Compound	Symmetry	System	Method	Longitudinal acoustic velocity (polycrystalline average) [km/s]	Polycrystalline transverse sound velocity [km/s]	ΘD (elastic) [K]
cubic ordered Sn0.5Ge0.5	F-43m, #216	+1.6% biaxial strain parallel to (001)	PBEsol	4.030	2.340	251.7